Task: estimate the rev-vdW-DF2 result for *CH₂CO → *CH₂C + *O over Rh(211) (remark: this method missed its lab check).
Answer: energy barrier for the surface reaction from the adsorbed initial state 0.59 eV and energy of the activated complex relative to the reactant in the gas phase -1.52 eV

Q: What does r2SCAN+rVV10//rev-vdW-DF2 give for dissociation of surface-bound cyclo[CH(SiI₂)CHCHCHCH] into cyclo[CH(SiI)CHCHCHCH]* and I* on NiSi₂(111) terminated by Si (remark: the same calculation in rev-vdW-DF2 missed its lab check)?
A: The energy barrier for the surface reaction from the adsorbed initial state is 0.57 eV.

Q: What does RPBE//rev-vdW-DF2 give for the reaction SiI3CH2CHCH2* → CH2CHCH2* + SiI3* on Si-terminated CoSi2(111) (remark: the reactant is unbound in this method, so this means little)?
A: The energy barrier for the surface reaction from the adsorbed initial state is 1.38 eV.

Q: What does rev-vdW-DF2 give for Mo(321): BHOC(CH₃)(CHC(CH₃)(O))* -> BOC(CH₃)(CHC(CH₃)(O))* + H* (remark: this method missed its lab check)?
A: The energy barrier for the surface reaction from the adsorbed initial state is 0.20 eV.

Q: What does rev-vdW-DF2 give for the decomposition of surface-bound SiCl₃N(CH₃)₂ to surface-bound N(CH₃)₂ and SiCl₃ on silicon-terminated NbSi₂(10-12) (remark: this method missed its lab check)?
A: The energy barrier for the surface reaction from the adsorbed initial state is 1.13 eV and the energy of the activated complex relative to the reactant in the gas phase is 0.41 eV.

Task: estimate the rev-vdW-DF2 result for the reaction cyclo[CH(O)CH2CH2CHCHCH]* → cyclo[CCHCH(O)CH2CH2CH]* + H* on Ru(0001) (remark: this method missed its lab check).
Answer: energy barrier for the surface reaction from the adsorbed initial state 0.54 eV

Task: estimate the optB88-vdW//rev-vdW-DF2 result for the reaction Si(CH3)2(OCH(CH2N(CH3)2)(CH3))* → Si(CH3)(OCH(CH2N(CH3)2)(CH3))* + CH3* on Cu(111) (remark: the same calculation in rev-vdW-DF2 missed its lab check).
Answer: energy barrier for the surface reaction from the adsorbed initial state 1.17 eV

Q: What does RPBE//rev-vdW-DF2 give for the elementary step Ni(CO)₄* → Ni(CO)₃* + CO* over the Al/Ni termination of NiAl(110) after deposition of 12.8 Al atoms per nm² (0.94 nm² surface supercell) (remark: the surface itself rearranges; an adsorbed state may be short-lived; the saddle has no imaginary mode on a rigid slab; the reactant is unbound in this method, so this means little)?
A: The energy barrier for the surface reaction from the adsorbed initial state is 1.06 eV.

Task: estimate the RPBE//rev-vdW-DF2 result for the reaction CH3CHO* → CH3CO* + H* on Ir(211).
Answer: energy barrier for the surface reaction from the adsorbed initial state 0.05 eV and energy of the activated complex relative to the reactant in the gas phase -0.80 eV

Task: estimate the optB88-vdW//rev-vdW-DF2 result for the reaction Cu(hfac)2* → Cu(CF3C(O)CC(CF3)O)(hfac)* + H* on Al-terminated θ-CuAl2(001) precovered with 1.1 hfac per nm² (1.83 nm² cell, hfac: hexafluoroacetylacetonate) (remark: the same calculation in rev-vdW-DF2 missed its lab check on clean surfaces' barriers; the surface itself rearranges; the layer rearranges into a higher form than its reference, and a lower one may exist).
Answer: energy barrier for the surface reaction from the adsorbed initial state 2.59 eV, energy of the activated complex relative to the reactant in the gas phase -3.76 eV and change in transition-state energy from the clean surface, with both energies relative to the gas 0.70 eV

Task: estimate the RPBE//rev-vdW-DF2 result for the reaction B2* → 2 B* on Si-terminated C54-TiSi2(111) (remark: the saddle has no imaginary mode on a rigid slab; the surface itself rearranges; the barrier may be too low, as DFT didn't follow the whole path).
Answer: energy barrier for the surface reaction from the adsorbed initial state 1.64 eV

Q: What does optB88-vdW//rev-vdW-DF2 give for Mo(NH₂)I₃_ads → MoI₃_ads + NH₂_ads on Mo₂N(001) (β phase, Mo/N surface termination) (remark: the same calculation in rev-vdW-DF2 missed its lab check; the program warned about an electronic state; close to its periodic image, so may depend on the cell's size; further bonds break past the saddle)?
A: The energy barrier for the surface reaction from the adsorbed initial state is 1.16 eV.

Q: What does rev-vdW-DF2 give for the decomposition of chemisorbed or physisorbed Ti(NH₃)Br₄ to surface-bound Ti(NH₂)Br₄ and H on N/Ti-terminated TiN(100) (remark: this method missed its lab check; a much lower path may exist)?
A: The energy barrier for the surface reaction from the adsorbed initial state is 1.64 eV.

Q: What does r2SCAN+rVV10//rev-vdW-DF2 give for the decomposition of surface-bound CH₃OH to surface-bound CH₃ and OH on aluminum-terminated Al₃Ti(110) (remark: the same calculation in rev-vdW-DF2 missed its lab check; may include the slab's own magnetism)?
A: The energy barrier for the surface reaction from the adsorbed initial state is 1.14 eV and the energy of the activated complex relative to the reactant in the gas phase is 0.37 eV.

Q: What does r2SCAN+rVV10//rev-vdW-DF2 give for the splitting of surface-bound SiH₃OCH(CH₂N(CH₃)₂)(CH₃) into surface-bound SiH₂OCH(CH₂N(CH₃)₂)(CH₃) and one hydrogen adatom on the Ni-terminated (100) face of δ-phase Ni₂Si (unit cell with b < a < c) (remark: the same calculation in rev-vdW-DF2 missed its lab check; it probably has a faster way to split)?
A: The energy barrier for the surface reaction from the adsorbed initial state is 0.01 eV and the energy of the activated complex relative to the reactant in the gas phase is -3.52 eV.

Q: What does RPBE//rev-vdW-DF2 give for SiBr₂I(ads) → SiBrI(ads) + Br(ads) on hexagonal MoSi₂(10-11) (Si termination) (remark: the surface itself rearranges)?
A: The energy barrier for the surface reaction from the adsorbed initial state is 0.30 eV.

Q: What does rev-vdW-DF2 give for the reaction Al(CH3)Cl2* → AlCl2* + CH3* on Al/Sc-terminated Al3Sc(111) (remark: this method missed its lab check)?
A: The energy barrier for the surface reaction from the adsorbed initial state is 0.79 eV and the energy of the activated complex relative to the reactant in the gas phase is -0.91 eV.

Task: estimate the rev-vdW-DF2 result for the reaction CNH2* → CNH* + H* on Al/Rh-terminated RhAl(110) (remark: this method missed its lab check; a much lower path may exist).
Answer: energy barrier for the surface reaction from the adsorbed initial state 1.36 eV

Task: estimate the rev-vdW-DF2 result for COH(ads) → OH(ads) + C(ads) on Al-terminated RuAl(100) (remark: this method missed its lab check).
Answer: energy barrier for the surface reaction from the adsorbed initial state 0.04 eV

Task: estimate the optB88-vdW//rev-vdW-DF2 result for *MoOI₂ → *MoOI + *I on Mo₃Si(110) (Si-terminated) (remark: the same calculation in rev-vdW-DF2 missed its lab check).
Answer: energy barrier for the surface reaction from the adsorbed initial state 0.26 eV

Q: What does rev-vdW-DF2 give for *CH₃C(O)CHC(CH₂)O → *CH₂C(O)CHC(CH₂)O + *H over Ni(111) (remark: this method missed its lab check)?
A: The energy barrier for the surface reaction from the adsorbed initial state is 0.59 eV.

Task: estimate the optB88-vdW//rev-vdW-DF2 result for the reaction TaCpN(CO)* → TaCpN* + CO* on N-terminated ε-TaN(10-11) (remark: the same calculation in rev-vdW-DF2 missed its lab check).
Answer: energy barrier for the surface reaction from the adsorbed initial state 0.56 eV

Q: What does optB88-vdW//rev-vdW-DF2 give for SiClF₃_ads → SiF₃_ads + Cl_ads on silicon-terminated tetragonal WSi₂(112) (remark: the same calculation in rev-vdW-DF2 missed its lab check)?
A: The energy barrier for the surface reaction from the adsorbed initial state is 0.50 eV and the energy of the activated complex relative to the reactant in the gas phase is 0.14 eV.

Q: What does optB88-vdW//rev-vdW-DF2 give for CH₃C* dissociation into CH₃* and C* on W(110) (remark: the same calculation in rev-vdW-DF2 missed its lab check)?
A: The energy barrier for the surface reaction from the adsorbed initial state is 1.75 eV.

Task: estimate the rev-vdW-DF2 result for the surface reaction CNH(ads) → NH(ads) + C(ads) on aluminum-terminated γ-TiAl(110) (remark: this method missed its lab check).
Answer: energy barrier for the surface reaction from the adsorbed initial state 0.66 eV

Q: What does optB88-vdW//rev-vdW-DF2 give for the fragmentation of surface-bound Si₃H₈ into SiH₃SiH₂ and SiH₃ adsorbates on NiSi(010) (Ni and Si in the terminating layer, unit cell edges b < a < c) (remark: the same calculation in rev-vdW-DF2 missed its lab check; an adsorbate has partly split)?
A: The energy barrier for the surface reaction from the adsorbed initial state is 0.93 eV.

Q: What does optB88-vdW//rev-vdW-DF2 give for hydrogen transfer from adsorbed BHN(C(CH₃)(NCH₃))(CH₃) to the Co(0001) surface leaving adsorbed BN(C(CH₃)(NCH₃))(CH₃) (remark: the same calculation in rev-vdW-DF2 missed its lab check)?
A: The energy barrier for the surface reaction from the adsorbed initial state is 0.00 eV.